We ran DFT-HSE06 on an O vacancy near the interface of HfO2 on Si(001) (1.0 Å into the amorphous HfO2 from interface 2, the lower (001) face of Si against HfO2, total charge +1, reaction: H in the O vacancy → the vacancy + H on a nearby anion) (remark: one path at one site in one model; not checked against measurements) and found that its forward activation energy is 1.52 eV, its reverse reaction barrier is 0.75 eV and its energy difference between final and initial states, E_f − E_i is 0.76 eV.